DFT results

Q: What does DFT (r2SCAN) give for a (1 0 1)-oriented surface of Fe2USi2 (space group I4/mmm, no. 139) (U termination above Fe)?
A: The work function Φ is 2.45 eV.

Task: estimate the DFT (r2SCAN) result for a (1 0 0)-oriented surface of LaSi5 (space group C2/m, no. 12) (Si termination above Si and Si).
Answer: work function Φ 4.56 eV